Calculated properties

bilayer with MoS₂ on top of WSi₂N₄
functional: r2SCAN+rVV10 with HSE06 band edges
remark: this method failed a lab check: barrier for holes
VBO (WSi₂N₄ relative to MoS₂): 0.526 eV

BaMg₂P₂(101̄1) (P3̄m1)/SrZrO₃(110) (Pm3̄m), fit 2
functional: r2SCAN+rVV10 with HSE06 band edges
VBO (BaMg₂P₂ relative to SrZrO₃): 2.72 eV
CBO (BaMg₂P₂ relative to SrZrO₃): -0.377 eV

KI(110) (Fm3̄m)/Si(111) (Fd3̄m), fit 4
functional: r2SCAN+rVV10
closest atomic contact across the interface: 2.65 Å

Au(100) (Fm3̄m)/Nd₂O₂Te(103) (I4/mmm) stack, fit 3
functional: r2SCAN+rVV10 with HSE06 band edges
remark: this method failed a lab check: a barrier's change between two metals on one substrate; 4f levels left out
n-type Schottky barrier height: 1.27 eV
p-type Schottky barrier height: 0.902 eV

InP0.9375Sb0.0625/InP on InP(110)
functional: HSE06 + spin-orbit coupling
CBO (InP relative to InP₀.₉₃₇₅Sb₀.₀₆₂₅): 0.0414 eV
VBO (InP₀.₉₃₇₅Sb₀.₀₆₂₅ relative to InP): 0.221 eV
calculated energy gap of InP₀.₉₃₇₅Sb₀.₀₆₂₅: 1.12 eV
calculated energy gap of InP: 1.38 eV

ZnS(110) (F4̄3m)/Gd₂Sn₂O₇(110) (Fd3̄m)
functional: r2SCAN+rVV10
work of separation per unit area: 0.842 J/m²
closest atomic contact across the interface: 1.99 Å
interfacial dipole shift: 1.28 eV

KPrS₂(0001) (R3̄m)/Ag₄SiO₄(101) (P4₂/n)
functional: r2SCAN+rVV10 with HSE06 band edges
remark: 4f levels left out
VBO (KPrS₂ relative to Ag₄SiO₄): -0.240 eV
CBO (KPrS₂ relative to Ag₄SiO₄): 1.04 eV

I41md NbP(101) on Pm-3m RbGeI3(110)
functional: r2SCAN+rVV10
remark: this method failed a lab check: work of separation
work of separation per unit area: 0.841 J/m²

P-4m2 HgCdTe2(001) [zincblende (100)] on P-3m1 SnSe2(0001)
functional: r2SCAN+rVV10 with HSE06 band edges
VBO (HgCdTe₂ relative to SnSe₂): 1.17 eV
CBO (HgCdTe₂ relative to SnSe₂): 0.331 eV

Te₄O₉(0001) (R3̄)/Ga₄GeO₈(201̄) (C2/m)
functional: r2SCAN+rVV10 with HSE06 band edges
VBO (Te₄O₉ relative to Ga₄GeO₈): 2.92 eV
CBO (Te₄O₉ relative to Ga₄GeO₈): 2.29 eV

BaS(100) (Fm3̄m)/Te₂SO₇(010) (Pmn2₁)
functional: r2SCAN+rVV10
work of separation per unit area: 0.182 J/m²
closest atomic contact across the interface: 3.07 Å
interfacial dipole shift: -0.322 eV

Na₂O(110) (Fm3̄m)/Ge(110) (Fd3̄m), fit 2
functional: r2SCAN+rVV10 with HSE06 band edges
VBO (Na₂O relative to Ge): -3.77 eV
CBO (Na₂O relative to Ge): -0.853 eV